Simulation summary

| Crystal | Space group | System | Functional | Remark | Result | experiment |
|---|---|---|---|---|---|---|
| VWO5 | Pmm2 | - | DFT-r2SCAN | doubtful: it includes the strain energy of another functional's geometry | E_form -2.34 eV per atom | - |
| TaTi2C2Si | P3m1 | - | rev-vdW-DF2 | doubtful: it includes the strain energy of another functional's geometry | E_form -0.87 eV per atom | - |
| AuCu3-type ScIn3 | Pm-3m | -1% biaxial strain in the (111) plane | DFT-PBEsol | doubtful | density of states within about 0.2 eV of the Fermi energy 0.507 states/eV per atom; average Fermi velocity 5.721 10⁵ m/s | - |
| AlGe2TaO6 | Fm-3m | at 6 GPa | DFT-PBE | - | calculated direct gap E_g,dir 2.031 eV | - |
| ordered InAs0.5Sb0.5 | P3m1 | - | DFT-r2SCAN | - | E_form -0.28 eV per atom | - |
| CuInSe2 | C2/m | - | DFT-PBE | - | E_form -0.27 eV per atom | CuInSe2 (I-42d): formation enthalpy = -0.52 eV/atom |
| La4Y2O9 | C2/m | +3% biaxial strain in the (001) plane | LAK | doubtful | hole effective mass (harmonic mean over directions) 3.843 m_0 | - |
| Cs4CuCrF8 | I4/mcm | - | PBE+U | - | largest single-site spin moment (m_max) 3.670 μB | - |